Calculated properties

formula	space group	method	remark	formation energy [eV/atom]	experimental value
Gd4Fe3CoSi4	I-42m	PET-OMat-S (machine-learned potential)	-	-0.6	-
KAsS₃	Immm, #71	hybrid DFT (HSE06)	-	-0.5	-
Ir₄Sb₄TeS₃	R3, #146	hybrid DFT (HSE06)	-	-0.6	-
TiMoCo₄Ag₂	P4̄m2, #115	hybrid DFT (HSE06)	-	0.7	-
GaSc₄N₅	R3̄m, #166	DFT (PBEsol)	-	-1.7	-
Ba₂Ru₃O₈	C2/m, #12	DFT (LDA)	doubtful: it includes the strain energy of another functional's geometry	-2.0	-
TiN	Pm3̄m, #221	RPA@PBEsol	doubtful: it includes the strain energy of another functional's geometry	-0.7	TiN (Fm-3m): formation enthalpy = -336.4 kJ/mol (298 K)
Ca₂VInAl₂S₈	P4̄2m, #111	hybrid DFT (HSE06)	-	-1.4	-